[r2SCAN+U] FeGaF₅ (space group Immm): nearest neighbours (Ga–F) = 1.85 Å, nearest neighbours (Fe–F) = 1.94 Å
[r2SCAN+rVV10] C₃N (space group Cmmm): nearest neighbours (N–N) = 1.09 Å, nearest neighbours (C–C) = 1.42 Å
[r2SCAN meta-GGA] Y3Pd2Ga9 (space group Immm): nearest neighbours (Ga–Ga) = 2.51 Å, nearest neighbours (Pd–Ga) = 2.58 Å, nearest neighbours (Y–Ga) = 3.06 Å, nearest neighbours (Y–Pd) = 3.06 Å
[r2SCAN+rVV10] LaScTe2 (space group R-3m): nearest neighbours (Sc–Te) = 2.95 Å, nearest neighbours (La–Te) = 3.22 Å